Compound  Space group  Method  Result
AgSeO3  P21/m  r2SCAN+rVV10  mean Bader basin volume (Ag) 17.8 Å³; mean Bader basin volume (Se) 12.4 Å³; mean Bader basin volume (O) 13.4 Å³
Cs3HTe  Pm-3m  r2SCAN+rVV10  nearest neighbours (Cs–H) 2.91 Å; nearest neighbours (Cs–Te) 4.11 Å